First-principles data

## Ga2CuIr4Mn (P4/mmm)
r2SCAN results
density of states within about 0.4 eV of the Fermi energy: 0.596 states/eV per atom
largest local magnetic moment (spin contribution): 3.652 μ_B

## MnFeCoNi (R3m), +4.5% biaxial strain in the (0001) plane, other dimensions held
PBEsol results
density of states within about 0.2 eV of the Fermi energy: 1.458 states/eV per atom
Fermi velocity averaged over the Fermi surface: 2.342 10⁵ m/s
spin polarization ratio near the Fermi energy: -19.49 %
largest local magnetic moment (spin contribution): 2.463 μ_B
ΔE vs. the undeformed cell: 64.12 meV atom⁻¹
half-trace of the in-plane stress tensor (compression negative): 19.71 GPa